crystal, space group, theory, small-sphere absorption in water over the 400–700 nm range [μm²/μm³], small-sphere absorption in water over the 700–1350 nm range [μm²/μm³]
CaCu5-type Co₅Th, -, r²SCAN, 13, 3.9
tetragonal Nb₂Ta₂Tc, "I4/mmm, #139", r²SCAN, 11, 4.8
V3Cr2B6, Cmmm, r²SCAN, 14, 5.3
tetragonal IrMg₅Pt₄, "P4/mmm, #123", r²SCAN, 21, 3.6
tetragonal Ge₃InIr₄La₂, "P4̄m2, #115", r²SCAN, 15, 5.7
hexagonal NSbTi₂, "P6₃/mmc, #194", r²SCAN, 17, 4.6
CaIr2Sb2, P4/nmm, r²SCAN, 23, 6.4
orthorhombic CoGe₃Sc, "Cmmm, #65", r²SCAN, 11, 6.0